compound & space group & theory & remark & result \\
\hline
V$_{3}$NbO$_{10}$ & #1 & DFT (r2SCAN) & doubtful & conduction-band effective mass 2.07 m₀ \\
BiSb$_{5}$Se$_{9}$ & #8 & r²SCAN+D3(BJ) & - & average volume per atom 27.4 Å3/atom \\